Calculated properties

## β-phase Ga2O3 (C2/m) doped on Ga sites to Ti/(Ti + Ga) = 1.67 at.% (6.3×10²⁰ Ti atoms/cm³), charge-neutral periodic doping, site bonded to 6 oxygen atoms, cell fixed to the undoped r2SCAN lattice, no spin-orbit interaction
LAK on r2SCAN geometries results
remark: the same calculation in HSE06 missed its lab check; dopant states pin the Fermi level, so the carrier count is an estimate
optical effective mass along a (undoped host with as many electrons in rigid bands): 0.293 m_e
optical effective mass along b (undoped host with as many electrons in rigid bands): 0.295 m_e
optical effective mass normal to a and b (undoped host with as many electrons in rigid bands): 0.285 m_e

## MgZnO2 (Pmc21) with In on 3.12% of the Mg sites (6.6×10²⁰ cm⁻³), ordered alloy, periodic array of neutral dopants, at the undoped r2SCAN lattice, no spin-orbit coupling
TASK on r2SCAN geometries results
remark: the same calculation in HSE06 missed its lab check
optical effective mass along a (undoped host with as many electrons in rigid bands): 0.446 m_e
optical effective mass along b (undoped host with as many electrons in rigid bands): 0.473 m_e
optical effective mass along c (undoped host with as many electrons in rigid bands): 0.458 m_e

## MgZnO2 (Pmc21) with 6.25% of the Mg sites occupied by Ta (1.3×10²¹ cm⁻³), ordered alloy, periodic array of neutral dopants, at the undoped r2SCAN lattice, site symmetry 1, no spin-orbit coupling
r²SCAN results
remark: the same calculation in HSE06 missed its lab check; another form is close in energy, and other methods may prefer it
optical effective mass along a (undoped host with as many electrons in rigid bands): 0.496 m_e
optical effective mass along b (undoped host with as many electrons in rigid bands): 0.516 m_e
optical effective mass along c (undoped host with as many electrons in rigid bands): 0.505 m_e

## orthorhombic MgZnO2 (Pmc2₁) doped with Si at 3.12% of the Mg sites, i.e. 6.6×10²⁰ Si per cm³, non-SOC calculation, ordered alloy host at its undoped r2SCAN lattice constants, periodic neutral impurity array
LAK on r2SCAN geometries results
remark: the same calculation in HSE06 missed its lab check
optical effective mass along a (undoped host with as many electrons in rigid bands): 0.496 m_e
optical effective mass along b (undoped host with as many electrons in rigid bands): 0.514 m_e
optical effective mass along c (undoped host with as many electrons in rigid bands): 0.505 m_e

## MgZnO2 (Pmc21) with 12.5% of the Mg sites occupied by Ce (2.6×10²¹ cm⁻³), non-SOC calculation, ordered alloy host at its undoped r2SCAN lattice constants, periodic neutral impurity array
HSE06 on r2SCAN geometries results
remark: this method missed its lab check
optical effective mass along a (undoped host with as many electrons in rigid bands): 0.567 m_e
optical effective mass along b (undoped host with as many electrons in rigid bands): 0.584 m_e
optical effective mass along c (undoped host with as many electrons in rigid bands): 0.574 m_e

## orthorhombic MgZnO2 (Pmc2₁) doped with Mo at 3.12% of the Zn sites, i.e. 6.6×10²⁰ Mo per cm³, ordered alloy, periodic array of neutral dopants, at the undoped r2SCAN lattice, site symmetry 1, no spin-orbit coupling
LAK on r2SCAN geometries results
remark: the same calculation in HSE06 missed its lab check; another form is close in energy, and other methods may prefer it
optical effective mass along a (undoped host with as many electrons in rigid bands): 0.432 m_e
optical effective mass along b (undoped host with as many electrons in rigid bands): 0.449 m_e
optical effective mass along c (undoped host with as many electrons in rigid bands): 0.442 m_e